clean Ru(0001) surface versus an a-SiO2 surface with 4.1 OH groups per nm², initial uptake of (2,4-dimethylpentadienyl)(ethylcyclopentadienyl)ruthenium after the inhibitor trimethoxy(propyl)silane (100 Pa; a full layer wherever it stays), precursor pressure of 10 Pa
functional: transition-state theory on r2SCAN+rVV10 (no better than guessing on published processes)
remark: this method missed its lab check on sticking probabilities; first steps on ideal surfaces, not a film's selectivity; one patch of a glass that a learned potential made; the limits are for a further step that takes 1 s or no time; the slab has a lower form; this approach missed its lab check on selectivity; uptake on Ru(0001) may be too high; uptake on SiO2 is rough
lower limit of log10 r_uptake(Ru(0001)) − log10 r_uptake(SiO2) at 150 °C: -17.1
upper bound of log_10(r_Ru(0001)/r_SiO2), r = uptake rate, at 150 °C: -9.3